Computed values

gaseous SiClI2, name: chlorodiiodosilyl radical by ωB97X-D3(BJ) → Si–Cl distance 2.046 Å, center–ligand internuclear distance R(Si–I) 2.412 Å, bond angle ∠(Cl–Si–I) 109 degrees, iodine–silicon–iodine angle 111 degrees
TS of the silylation SiH2Cl2(g) + Si2H6(g) → SiH3SiH2Cl(g) + SiH3Cl(g), S = 0 pathway by ωB97X-D3(BJ) → r_Si–Cl (breaking bond) 2.36 Å, Si–Cl Mayer BO (bond being broken) 0.60, Si–Si distance of the bond being broken 2.51 Å, Mayer bond order (MBO) of the Si–Si bond being broken 0.54, Si···Si distance (forming bond) 2.53 Å, Mayer bond order of the forming Si-Si bond 0.52
gaseous SiCl(OMe)3⁺, doublet, cation of: chlorotrimethoxysilane by ωB97X-D3(BJ) → Si–Cl distance 1.987 Å, shortest distance from the central silicon atom to a ligand oxygen atom 1.581 Å, maximum Si–O distance (central atom to ligand) 1.754 Å, Cl-Si-O bond angle (min.) 106 degrees, ∠(Cl–Si–O)_max 117 degrees, narrowest O–Si–O angle 95 degrees
reactant complex of the gas-phase ligand exchange Ni(tmeda)Cl2 + SiH2Cl2 → NiH(tmeda)Cl + SiHCl3, triplet; tmeda: tetramethylethylenediamine by ωB97X-D3(BJ) → distance between the Si and Cl atoms that become bonded in the reaction 3.07 Å, MBO(Si–Cl) for the bond formed during the reaction 0.14
reactant complex (RC) for WCl5 + Si(OCH3)(OSiH3)3 → W(CH3O)Cl4 + SiCl(OSiH3)3 in the gas phase, doublet; second reactant: a molecular model of a methoxy group; surface modeled: silica by ωB97X-D3(BJ) → distance between the Si and Cl atoms that become bonded in the reaction 3.32 Å, MBO(Si–Cl) for the bond formed during the reaction 0.06
gas-phase abstraction TS for SiHCl3 + H → SiHCl2 + HCl, reaction path with 2S+1 = 2 by ωB97X-D3(BJ) → r_Si–Cl (breaking bond) 2.29 Å, Si–Cl Mayer BO (bond being broken) 0.75, bond-forming H···Cl distance 1.93 Å, Mayer bond order (MBO) of the H–Cl bond being formed 0.24
transition state for the gas-phase protolysis reaction SiHCl3 + HCOOH → SiHCl2OCHO + HCl, S = 0 pathway by ωB97X-D3(BJ) → r_Si–Cl (breaking bond) 2.27 Å, Si–Cl Mayer BO (bond being broken) 0.81, r_H–O (breaking bond) 1.02 Å, H–O Mayer BO (bond being broken) 0.80, bond-forming Si···O distance 1.87 Å, Mayer bond order (MBO) of the Si–O bond being formed 0.66
Si(OSiH3)3–Cl molecule in an aqueous medium, pre-attack state, target bond denoted by the dash by B3LYP-D4/C-PCM → length of the Si–Cl bond to the leaving group 2.071 Å
gas-phase abstraction TS for SiH3Cl + H → SiH3 + HCl, reaction path with 2S+1 = 2 by ωB97X-D3(BJ) → r_Si–Cl (breaking bond) 2.36 Å, Si–Cl Mayer BO (bond being broken) 0.68, bond-forming H···Cl distance 1.49 Å, Mayer bond order (MBO) of the H–Cl bond being formed 0.54
the transition state of the gas-phase reaction WCl5 + cyclo[NHSiH2NHSiH2] → W(NHSiH2NHSiH2Cl)Cl4, doublet path; second reactant: a molecular model of a silazane ring of two Si; surface modeled: silicon nitride by ωB97X-D3(BJ) → bond-forming Si···Cl distance 2.31 Å, Mayer bond order (MBO) of the Si–Cl bond being formed 0.64
gaseous SiCl2(NH2), name: amidodichlorosilicon by ωB97X-D3(BJ) → center–ligand internuclear distance R(Si–Cl) 2.057 Å, Si–N distance 1.706 Å, chlorine–silicon–chlorine angle 111 degrees, bond angle ∠(Cl–Si–N) 107 degrees
second transition state in the aqueous cleavage of the Si-Cl bond of SiCl3-Cl by HF2⁻, 3 further explicit waters, etchant at 1 mol/L, associative path; at this point: Si-Cl breaks by B3LYP-D4/C-PCM → length of the Si–Cl bond to the leaving group 2.754 Å, imaginary frequency magnitude 143 1/cm